Simulation summary

r2SCAN run on Cu8Ga in I4/mmm, No. 139 finished: interband imaginary permittivity ε″ at 3 eV = 7.0, interband imaginary permittivity ε″ at 5 eV = 6.5
r2SCAN run on InZn3Zr12 in P4/mmm, No. 123 finished: interband imaginary permittivity ε″ at 3 eV = 14, interband imaginary permittivity ε″ at 5 eV = 5.9
r2SCAN run on Pd2Cu3Zn3 in Pmmm finished: interband imaginary permittivity ε″ at 3 eV = 7.7, interband imaginary permittivity ε″ at 5 eV = 6.5
r2SCAN run on YCo2GeB in I4mm finished: interband imaginary permittivity ε″ at 3 eV = 12, interband imaginary permittivity ε″ at 5 eV = 7.2
r2SCAN run on Pd2SbSnSr in P4/nmm, No. 129 finished: interband imaginary permittivity ε″ at 0.5 eV = 48, interband imaginary permittivity ε″ at 0.75 eV = 32, interband imaginary permittivity ε″ at 1 eV = 23, interband imaginary permittivity ε″ at 1.25 eV = 18, interband imaginary permittivity ε″ at 1.5 eV = 17, interband imaginary permittivity ε″ at 2 eV = 8.1
r2SCAN run on Ta3RhAl2C in Fd-3m finished: interband imaginary permittivity ε″ at 3 eV = 13, interband imaginary permittivity ε″ at 5 eV = 8.1
r2SCAN run on PtCuAu in Cmcm finished: interband imaginary permittivity ε″ at 0.5 eV = 58, interband imaginary permittivity ε″ at 0.75 eV = 27, interband imaginary permittivity ε″ at 1 eV = 28, interband imaginary permittivity ε″ at 1.25 eV = 26, interband imaginary permittivity ε″ at 1.5 eV = 22, interband imaginary permittivity ε″ at 2 eV = 19
r2SCAN run on CrIn5Sr in P4/mmm, No. 123 finished: interband imaginary permittivity ε″ at 0.5 eV = 48, interband imaginary permittivity ε″ at 0.75 eV = 66, interband imaginary permittivity ε″ at 1 eV = 60, interband imaginary permittivity ε″ at 1.25 eV = 42, interband imaginary permittivity ε″ at 1.5 eV = 31, interband imaginary permittivity ε″ at 2 eV = 21